Simulation summary

r2SCAN+D3(BJ) run on SnPtS3Se [Cm], +3% uniaxial strain along [001] (remark: without LO-TO splitting) finished: highest optical phonon frequency at Γ = 328 cm^-1
DFT (PBEsol) run on TiCoSi [P-62m] finished: theoretical Eg = 0.00 eV
DFT (r2SCAN) run on RbCdIrBr4Cl2 [C2], +1.2% biaxial strain in the (100) plane finished: lowest optical-branch frequency at the BZ center (negative for an imaginary mode) = 36.08 cm^-1, direction-averaged optical dielectric constant = 3.242, orientationally averaged refractive index in the long-wavelength limit = 1.801
evGW@r2SCAN run on ZnBi2TiO6 [R3] finished: theoretical smallest valence-to-conduction band gap at the same k-point = 4.723 eV
hybrid DFT (HSE06) run on MnCoPtNi [Pmmm], +1.5% biaxial strain in the (001) plane finished: theoretical Eg = 0.00 eV
HSE12 run on rhombohedral Bi finished: lowest optical-branch frequency at the BZ center (negative for an imaginary mode) = 97.49 cm^-1
r2SCAN+D3(BJ) run on C2H3HgClN [P21/m] (remark: doubtful) finished: a-axis length = 4.329 Å, lattice constant b = 5.329 Å, lattice constant c = 9.585 Å, conventional unit cell angle β = 90.95 °
r2SCAN+SOC run on Hg2ZnSSe2 [P3m1] finished: volume = 25.8 Å3/atom
MACE-MPA-0 (machine-learned potential) run on Mg5CdTe6 [Pm] finished: formation enthalpy = -0.83 eV/atom
mTASK run on delafossite PdCoO2 [R-3m], +1.5% uniaxial strain along [1-100] finished: D(E) averaged from about 0.2 eV below to about 0.2 eV above EF = 0.113 states/eV per atom
RS-DDH run on Ba2CaMgC4O12 [Pm] finished: theoretical smallest valence-to-conduction band gap at the same k-point = 8.517 eV
SOGGA11 run on Nb4Rh [I4/m] finished: D(E) averaged from about 0.2 eV below to about 0.2 eV above EF = 0.745 states/eV per atom